Computed values

Within PBE0-D3(BJ)//ωB97X-D3(BJ), the gas-phase dissociative ionization e⁻ + PH2(NEtMe) → PH2⁺ + NEtMe + 2 e⁻ (remark: not checked against measurements) is found to have a thermochemical reaction threshold ΔE(0 K) of 12.63 eV.
I⁻ production by DEA to gas-phase POI2 with POI as the neutral fragment was studied in r²SCAN-D4//ωB97X-D3(BJ) (remark: not checked against measurements), where its thermochemical reaction threshold ΔE(0 K) equals -2.11 eV.
Within r²SCAN-D4//ωB97X-D3(BJ), the gas-phase ion-pair formation e⁻ + YFCl2 → YFCl⁺ + Cl⁻ + e⁻ (remark: not checked against measurements) is found to have a thermochemical reaction threshold ΔE(0 K) of 8.20 eV.
the gas-phase EI fragmentation pathway SeOCl2 + e⁻ → SeCl2 + O⁺ + 2e⁻ was studied in r²SCAN-D4//ωB97X-D3(BJ) (remark: not checked against measurements), where its thermochemical reaction threshold ΔE(0 K) equals 17.66 eV.
Within B2GP-PLYP-D3(BJ)//ωB97X-D3(BJ), the gas-phase dissociative ionization e⁻ + AsMe2Ph → AsMe2 + Ph⁺ + 2 e⁻ (remark: not checked against measurements) is found to have a thermochemical reaction threshold ΔE(0 K) of 11.43 eV.
dissociative electron attachment to gas-phase Mo(allyl) yielding allyl⁻ and Mo was studied in ωB97M-V//ωB97X-D3(BJ) (remark: not checked against measurements), where its thermochemical reaction threshold ΔE(0 K) equals 1.28 eV.
Within B2GP-PLYP-D3(BJ)//ωB97X-D3(BJ), the gas-phase dissociative ionization e⁻ + MnMe(CO)3 → Mn(CO)3⁺ + CH3 + 2 e⁻ (remark: not checked against measurements; a ground state's spin is unsure) is found to have a thermochemical reaction threshold ΔE(0 K) of 9.45 eV.
Within CCSD(T)//ωB97X-D3(BJ), the gas-phase dissociative ionization e⁻ + GeH2(iPr) → GeH(iPr)⁺ + H + 2 e⁻ (remark: not checked against measurements) is found to have a thermochemical reaction threshold ΔE(0 K) of 10.47 eV.